Ga-substituted polar orthorhombic ZrO2 with Ga on 6.25% of cation sites and 1.56% of the O sites vacant to compensate it ((001)-oriented film, ε = +1% (biaxial), one Zr30Ga2O63 special quasirandom structure, monodomain, x1 along the long cell axis, x3 along P referenced to fluorite) was studied in DFT-r2SCAN (remark: not checked against measurements), where its out-of-plane d33,f of a substrate-clamped film equals -3.94 pm/V.
wz-Al0.67Sc0.33N with a cation-site La concentration of 16.7% ((0001)-oriented film at -1% biaxial strain, single Al24Sc16La8N48 special quasirandom structure, monodomain) was studied in r²SCAN+rVV10 (remark: this method missed its lab check), where its out-of-plane d33,f of a substrate-clamped film equals 9.03 pm/V.
GaN in the B4 (wurtzite) structure ((0001)-oriented film, ε = -2% (biaxial), monodomain) was studied in DFT-r2SCAN (remark: not checked against measurements), where its out-of-plane d33,f of a substrate-clamped film equals 1.17 pm/V.
wurtzite GaN co-doped with Mg (8.33% of cation sites) and Zr (8.33% of cation sites) ((0001)-oriented film at 0% biaxial strain, single Ga40Mg4Zr4N48 special quasirandom structure, monodomain) was studied in DFT-r2SCAN (remark: the same calculation in r2SCAN+rVV10 missed its lab check), where its out-of-plane d33,f of a substrate-clamped film equals 3.71 pm/V.
polar orthorhombic (Pca21) HfO2 with Ce on 6.25% of the cation sites ((001) film at +2% biaxial strain, one quasi-random Hf30Ce2O64 cell, single domain, axis 1 the long one and 3 along the polarization as counted from fluorite) was studied in DFT-PBEsol (remark: not checked against measurements), where its out-of-plane d33,f of a substrate-clamped film equals -6.00 pm/V.
wurtzite AlN co-doped with Ca (8.33% of cation sites) and Si (8.33% of cation sites) ((0001)-oriented film at +3% biaxial strain, single Al40Ca4Si4N48 special quasirandom structure, monodomain) was studied in DFT-r2SCAN (remark: the same calculation in r2SCAN+rVV10 missed its lab check), where its out-of-plane d33,f of a substrate-clamped film equals 7.89 pm/V.
Within r²SCAN+rVV10, wurtzite AlN with O on 6.25% of the anion sites and compensating vacancies on 2.08% of the cation sites ((0001) film at -2% biaxial strain, Al47N45O3 cell, single domain) (remark: this method missed its lab check) is found to have an out-of-plane d33,f of a substrate-clamped film of 2.70 pm/V.
Within DFT-r2SCAN, wurtzite AlN with Sc on 45.8% of the cation sites (stress-free, one quasi-random Al26Sc22N48 cell, single domain) (remark: functionals disagree widely) is found to have a film piezoelectric modulus d33,f under substrate clamping, along c of 21.01 pm/V.
wz-Al0.67Sc0.33N with a cation-site Ga concentration of 8.33% ((0001)-oriented film at -1% biaxial strain, single Al28Sc16Ga4N48 special quasirandom structure, monodomain) was studied in r²SCAN+rVV10 (remark: this method missed its lab check), where its out-of-plane d33,f of a substrate-clamped film equals 8.78 pm/V.
Within DFT (LDA), Al-substituted polar orthorhombic HfO2 with Al on 6.25% of cation sites and 1.56% of the O sites vacant to compensate it ((001)-oriented film, ε = 0% (biaxial), one Hf30Al2O63 special quasirandom structure, monodomain, x1 along the long cell axis, x3 along P referenced to fluorite) (remark: not checked against measurements) is found to have an out-of-plane d33,f of a substrate-clamped film of -3.08 pm/V.
Ba-substituted polar orthorhombic Hf0.5Zr0.5O2 with Ba on 3.12% of cation sites and 1.56% of the O sites vacant to compensate it ((001)-oriented film, ε = -2% (biaxial), one Zr16Hf15BaO63 special quasirandom structure, monodomain, x1 along the long cell axis, x3 along P referenced to fluorite) was studied in DFT-PBEsol (remark: not checked against measurements; functionals disagree widely), where its out-of-plane d33,f of a substrate-clamped film equals -2.43 pm/V.
polar orthorhombic (Pca21) Hf0.5Zr0.5O2 with Ti on 6.25% of the cation sites ((111) film at 0% biaxial strain, one quasi-random Hf15Zr15Ti2O64 cell, single domain, axis 1 the long one and 3 along the polarization as counted from fluorite) was studied in r²SCAN+rVV10 (remark: not checked against measurements), where its out-of-plane d33,f of a substrate-clamped film equals -2.01 pm/V.
Within r²SCAN+rVV10, polar orthorhombic (Pca21) HfO2 with Al on 12.5% of the cation sites and compensating vacancies on 3.12% of the O sites (stress-free, one quasi-random Hf28Al4O62 cell, single domain, axis 1 the long one and 3 along the polarization as counted from fluorite) (remark: not checked against measurements; a more distorted form of the stress-free polar phase is lower) is found to have a film piezoelectric modulus d33,f under substrate clamping, along c of -7.05 pm/V.
Within DFT-PBEsol, orthorhombic Pca2₁ ZrO2 (biaxially strained (-3%) (001) film, monodomain state, direction 1 the long axis and direction 3 the polar axis, with P measured from fluorite) (remark: not checked against measurements; functionals disagree widely) is found to have an out-of-plane d33,f of a substrate-clamped film of -1.28 pm/V.
wurtzite GaN with Gd on 50% of the cation sites (stress-free, one quasi-random Ga24Gd24N48 cell, single domain) was studied in DFT-r2SCAN (remark: the same calculation in r2SCAN+rVV10 missed its lab check), where its film piezoelectric modulus d33,f under substrate clamping, along c equals 12.66 pm/V.
Within DFT-PBEsol, wurtzite AlN co-doped with Zn (8.33% of cation sites) and Hf (8.33% of cation sites) ((0001)-oriented film at -1% biaxial strain, single Al40Zn4Hf4N48 special quasirandom structure, monodomain) (remark: the same calculation in r2SCAN+rVV10 missed its lab check) is found to have an out-of-plane d33,f of a substrate-clamped film of 5.13 pm/V.
polar o-ZrO2 co-doped on the cation sublattice with La (12.5%) and Nb (12.5%) (unstressed, one Zr24La4Nb4O64 special quasi-random structure, single-domain, long axis labelled 1, positive 3 along the polarization relative to the fluorite parent phase) was studied in DFT (LDA) (remark: not checked against measurements), where its film piezoelectric modulus d33,f under substrate clamping, along c equals -5.28 pm/V.
Within DFT (LDA), wz-GaN with a cation-site Sc concentration of 8.33% ((0001)-oriented film at +1% biaxial strain, single Ga44Sc4N48 special quasirandom structure, monodomain) (remark: the same calculation in r2SCAN+rVV10 missed its lab check) is found to have an out-of-plane d33,f of a substrate-clamped film of 3.57 pm/V.
wz-AlN with a cation-site In concentration of 33.3% ((0001)-oriented film at +2% biaxial strain, single Al32In16N48 special quasirandom structure, monodomain) was studied in r²SCAN+rVV10 (remark: this method missed its lab check), where its out-of-plane d33,f of a substrate-clamped film equals 5.80 pm/V.
Within r²SCAN+rVV10, wz-AlN with a cation-site Sc concentration of 8.33% ((0001)-oriented film at 0% biaxial strain, single Al44Sc4N48 special quasirandom structure, monodomain) (remark: not checked against measurements) is found to have an out-of-plane d33,f of a substrate-clamped film of 5.30 pm/V.
polar o-HfO2 co-doped on the cation sublattice with Y (6.25%) and Ta (6.25%) ((001)-oriented film, ε = 0% (biaxial), one Hf28Y2Ta2O64 special quasirandom structure, monodomain, x1 along the long cell axis, x3 along P referenced to fluorite) was studied in DFT (LDA) (remark: not checked against measurements), where its out-of-plane d33,f of a substrate-clamped film equals -3.84 pm/V.
Within DFT (LDA), wurtzite GaN co-doped with Zn (16.7% of cation sites) and Ti (16.7% of cation sites) ((0001)-oriented film at 0% biaxial strain, single Ga32Zn8Ti8N48 special quasirandom structure, monodomain) (remark: the same calculation in r2SCAN+rVV10 missed its lab check) is found to have an out-of-plane d33,f of a substrate-clamped film of 3.23 pm/V.
polar orthorhombic (Pca21) HfO2 with Ca on 3.12% of the cation sites and compensating vacancies on 1.56% of the O sites ((001) film at +2% biaxial strain, one quasi-random Hf31CaO63 cell, single domain, axis 1 the long one and 3 along the polarization as counted from fluorite) was studied in DFT-PBEsol (remark: not checked against measurements), where its out-of-plane d33,f of a substrate-clamped film equals -5.57 pm/V.
Within DFT-r2SCAN, wurtzite AlN co-doped with Zn (16.7% of cation sites) and Hf (16.7% of cation sites) ((0001)-oriented film at +2% biaxial strain, single Al32Zn8Hf8N48 special quasirandom structure, monodomain) (remark: the same calculation in r2SCAN+rVV10 missed its lab check) is found to have an out-of-plane d33,f of a substrate-clamped film of 11.95 pm/V.
Within DFT-PBEsol, orthorhombic Pca2₁ Hf0.5Zr0.5O2 ((111)-oriented film, ε = 0% (biaxial), one Hf16Zr16O64 special quasirandom structure, monodomain, x1 along the long cell axis, x3 along P referenced to fluorite) (remark: not checked against measurements) is found to have an out-of-plane d33,f of a substrate-clamped film of -2.06 pm/V.
polar orthorhombic (Pca21) HfO2 with Mg on 9.38% of the cation sites and compensating vacancies on 4.69% of the O sites (stress-free, one quasi-random Hf29Mg3O61 cell, single domain, axis 1 the long one and 3 along the polarization as counted from fluorite) was studied in DFT-HSE06 (remark: not checked against measurements; functionals disagree widely), where its film piezoelectric modulus d33,f under substrate clamping, along c equals -1.67 pm/V.
Within r²SCAN+rVV10, polar orthorhombic Hf0.5Zr0.5O2 (space group 29) with a cation-site Sn fraction of 6.25% ((001)-oriented film, ε = +2% (biaxial), one Hf15Zr15Sn2O64 special quasirandom structure, monodomain, x1 along the long cell axis, x3 along P referenced to fluorite) (remark: not checked against measurements) is found to have an out-of-plane d33,f of a substrate-clamped film of -6.94 pm/V.
Within DFT-r2SCAN, wurtzite GaN co-doped with Ca (8.33% of cation sites) and Hf (8.33% of cation sites) ((0001)-oriented film at +2% biaxial strain, single Ga40Ca4Hf4N48 special quasirandom structure, monodomain) (remark: the same calculation in r2SCAN+rVV10 missed its lab check) is found to have an out-of-plane d33,f of a substrate-clamped film of 5.43 pm/V.
Within DFT (LDA), wz-GaN with a cation-site B concentration of 8.33% ((0001)-oriented film at +3% biaxial strain, single Ga44B4N48 special quasirandom structure, monodomain) (remark: the same calculation in r2SCAN+rVV10 missed its lab check) is found to have an out-of-plane d33,f of a substrate-clamped film of 3.06 pm/V.
wurtzite AlN co-doped with Zn (8.33% of cation sites) and Zr (8.33% of cation sites) ((0001)-oriented film at -1% biaxial strain, single Al40Zn4Zr4N48 special quasirandom structure, monodomain) was studied in DFT (LDA) (remark: the same calculation in r2SCAN+rVV10 missed its lab check), where its out-of-plane d33,f of a substrate-clamped film equals 5.14 pm/V.
La-substituted polar orthorhombic Hf0.75Zr0.25O2 with La on 12.5% of cation sites and 3.12% of the O sites vacant to compensate it (unstressed, one Hf21Zr7La4O62 special quasi-random structure, single-domain, long axis labelled 1, positive 3 along the polarization relative to the fluorite parent phase) was studied in DFT-PBEsol (remark: not checked against measurements; functionals disagree widely), where its film piezoelectric modulus d33,f under substrate clamping, along c equals -1.36 pm/V.
wz-ZnO with a cation-site Be concentration of 25% ((0001)-oriented film at 0% biaxial strain, single Zn36Be12O48 special quasirandom structure, monodomain) was studied in DFT (LDA) (remark: the same calculation in r2SCAN+rVV10 missed its lab check), where its out-of-plane d33,f of a substrate-clamped film equals 4.31 pm/V.